Calculated properties

crystal	symmetry	case	theory	remark	result
Ta₂AgAl₃	P6₃/mmc, no. 194	Ag_Ta× defect, supercell size: 36 atoms	r2SCAN	-	density of states within about 0.4 eV of the Fermi energy 0.309 states/eV per atom
Ru₂Ir₃Zn	P4/mmm, no. 123	(110) surface, 3.8 Å slab	r2SCAN	-	⟨dNN⟩ 2.507 Å; film thickness (nucleus to nucleus) 2.693 Å; min. internuclear distance 2.422 Å
Fe₁₁Co₂Pt₂Ni	Pmm2, no. 25	V_Co× defect (site 1 of 2), supercell size: 32 atoms	PBEsol	-	density of states within about 0.4 eV of the Fermi energy 0.906 states/eV per atom; spin polarization near the Fermi level -51.52 %; total spin moment ms of the cell 67.88 μB; largest on-site spin moment 2.871 μB
Fe2Pd3Pt3	Fmmm	-	r2SCAN	not the ground state	formation energy -0.24 eV/atom